DFT results

compound, space group, case, theory, remark, result
Fe2NiB, Pnma, (201) surface, r2SCAN, perhaps lowered by a distortion, specific surface energy 2.48 J m-2
orthorhombic AsSbSe₃, Pnma, neutral antimony vacancy, r2SCAN+rVV10, -, change in net spin moment caused by a single vacancy 0.00 μB
monoclinic Al₃Ca₂Ge, Cm, -, r2SCAN, -, modulus of rigidity (G) 33 GPa; Young's modulus E 82 GPa
monoclinic MgSe₃Zn₂, Cc, -, "r2SCAN+U, scaled to measurement", -, r²SCAN+U emission energy Eem of Mn²⁺ 2.25 eV